DFT results

TiO<sub>2</sub>:Al (rutile, 2 Al_Ti + 1 V_O in 16 f.u.), lowest-energy configuration found, (101) film coherently strained to SnO<sub>2</sub>, space group P1, ideal rutile axes | PBEsol on r2SCAN+rVV10 geometries (remark: not checked against measurements; the rutile cell can't hold a distortion that may lower it; for one orientation of the dopants) | avg. Al Born effective charge (BEC, aa component) 3.88 e | mean Al BEC along b 3.89 e | average Born effective charge of Al along the c axis 3.58 e | avg. Ti Born effective charge (BEC, aa component) 4.92 e | mean Ti BEC along b 4.93 e | average Born effective charge of Ti along the c axis 6.71 e
rutile TiO2 with 2 Al for Ti and 1 O vacancy in 8 formula units, lowest arrangement found, (001) film at -2% biaxial strain, space group Cm, the ideal rutile cell's axes a ≤ b | PBEsol on r2SCAN+rVV10 geometries (remark: not checked against measurements) | avg. Al Born effective charge (BEC, aa component) 3.45 e | mean Al BEC along b 3.45 e | average Born effective charge of Al along the c axis 3.48 e | avg. Ti Born effective charge (BEC, aa component) 5.38 e | mean Ti BEC along b 5.38 e | average Born effective charge of Ti along the c axis 6.38 e
rutile TiO2 with 2 Al for Ti and 1 O vacancy in 16 formula units, lowest arrangement found, (101) film at 0% biaxial strain, space group Fmm2, the ideal rutile cell's axes | PBEsol on r2SCAN+rVV10 geometries (remark: not checked against measurements; functionals give different space groups; for one orientation of the dopants) | avg. Al Born effective charge (BEC, aa component) 3.92 e | mean Al BEC along b 3.92 e | average Born effective charge of Al along the c axis 3.47 e | avg. Ti Born effective charge (BEC, aa component) 5.50 e | mean Ti BEC along b 5.50 e | average Born effective charge of Ti along the c axis 7.12 e